Calculated properties

Task: estimate the r2SCAN result for Hf4Fe3Zn (P4/mmm).
Answer: magnetic polarization J 0.045 T and spin polarization P at the Fermi energy 17 %